Formula  Symmetry  Functional  Energy of mixing from HfSiO4 and ZrSiO4 in the I41/amd structure [meV/atom]
HfZrSi2O8  I-4m2  MACE-MPA-0+D3(BJ) (machine-learned potential)  0.394